Calculated properties

the oxidative attack of aqueous H2O2, together with NH3, on the Ge–Si bond of the SiGe model cluster GeH(SiH3)2-SiH3 (1 mol dm⁻³ preassociated etchant, 3 further water molecules treated explicitly, oxidation in more than one elementary step) was studied in r²SCAN-D4/SMD//B3LYP-D4 (remark: this method missed its lab check; the change with temperature is unreliable; ωB97M-V's barriers for Ge and SiGe are far above those from measured etch rates), where its log10 of the Eyring rate per bond in s⁻¹ (80 °C, 1 mol/L of preassociated etchant) equals 2.9.

the breaking of the Si-N bond by NH2O⁻(aq) in SiN_x modeled as the cluster Si(NH2)3-N(SiH3)2 (3 added explicit waters, c(etchant) = 1 mol/L, along the associative path) was studied in PBE0-D3(BJ)/SMD//B3LYP-D4 (remark: this method missed its lab check; the change with temperature is unreliable; ωB97M-V's Si-N barriers are far below those from measured etch rates), where its log10 of the Eyring rate per bond in s⁻¹ (80 °C, 1 mol/L of etchant) equals 2.2.

the H3PO4-assisted Si-O hydrolysis step in aqueous etching of SiGe (modeled by the Si(GeH3)3-OH cluster) (3 added explicit waters, c(etchant) = 1 mol/L, along the associative path) was studied in r²SCAN-D4/SMD//B3LYP-D4 (remark: this method missed its lab check; the change with temperature is unreliable), where its log10 of the Eyring rate per bond in s⁻¹ (80 °C, 1 mol/L of etchant) equals -0.6 and its log10 of the Eyring rate per bond in s⁻¹ (160 °C, 1 mol/L of etchant) equals 0.0.

the aqueous Si-O bond cleavage by the HF + H3O⁺ pair in the silylated oxide or low-k film cluster model SiH(CH3)2-OSiH3 (adduct-free direct pathway, 1 M etchant as a preformed complex, 3 added explicit waters) was studied in r²SCAN-D4/SMD//B3LYP-D4 (remark: this method missed its lab check; the change with temperature is unreliable), where its log10 of the Eyring rate per bond in s⁻¹ (80 °C, 1 mol/L of preassociated etchant) equals 0.9.